Sn2Si4C5Ge (Cm) by DFT (r2SCAN) -> mean distance from Sn to its 2 nearest neighbours 2.163 Å